Simulation summary

Compound	Space group	Theory	N_6d(EF) of Th in states/(eV·Th atom)	N_5f(EF) of Th in states/(eV·Th atom)
Th	#229	DFT (r2SCAN)	0.92	0.35